Calculated properties

Compound; Space group; Functional; Remark; Highest zone-center phonon frequency [cm-1]
PtH2Br2; Cmmm; HSE06+D3(BJ); without LO-TO splitting; 2100